Calculated properties

At the r2SCAN+rVV10 with HSE06 band edges level, a film of Pb2O3(10-2) on PbZrO3(011) shows a VBM of Pb2O3 relative to PbZrO3 of 0.12 eV and a CBM of Pb2O3 relative to PbZrO3 of -1.43 eV.